Simulation summary

formula  space group  case  functional  result
orthorhombic intermetallic Ru<sub>3</sub>CuAl<sub>4</sub>  Pmmm, orthorhombic  -  DFT (r2SCAN)  lattice parameter a 3.058 Å; b 4.130 Å; lattice parameter c 8.334 Å
hexagonal intermetallic Mg<sub>2</sub>CuAl  P6<sub>3</sub>/mmc, hexagonal  (0001) surface, 12.6 Å slab  DFT (PBEsol)  DOS within ~0.2 eV of E<sub>F</sub> 0.341 states/eV per atom
monoclinic GaAlBAs<sub>3</sub>  Cm, monoclinic  (010) surface, 3.8 Å slab  DFT (PBEsol)  IP 5.3 eV
cubic intermetallic LaNiBi  F-43m, cubic  -  hybrid DFT (HSE06)  computed electronic band gap 0.6 eV